First-principles data

formula  case  theory  remark  result
(0001)-oriented wurtzite ZnO with a hydroxyl-terminated surface carrying 5.6 bridged OH groups/nm²  reaction Mo(CO)6 → Mo(CO)5* + CO, 1.08 nm² surface unit cell, gas-phase pressure of 10 Pa  transition-state theory on optB88-vdW//r²SCAN+rVV10  r2SCAN+rVV10 missed its lab check on sticking probabilities; the polar slab has an unscreened field  log10 of the net turnover frequency in s⁻¹ at 150 °C, neglecting competing reactions -4.3; log10 of the net turnover frequency in s⁻¹ at 250 °C, neglecting competing reactions -3.5; log10 of the net turnover frequency in s⁻¹ at 350 °C, neglecting competing reactions -2.9; log10 of the net turnover frequency in s⁻¹ at 450 °C, neglecting competing reactions -2.4
bare WC(0001) with an outermost W layer  tricarbonyl(trimethylenemethane)ruthenium adsorbed on a full inhibitor layer of (dimethylamino)trimethylsilane (bound by SiMe3(NMe2) → SiC4H12N* + CH3*; 1.1 per nm²), 0.88 nm² surface unit cell, gas-phase pressure of 10 Pa  transition-state theory on optB88-vdW//r²SCAN+rVV10  not checked against measurements; with estimated vibrations  log10 of the equilibrium fractional coverage by the intact molecule at 250 °C, ignoring reactions 0.0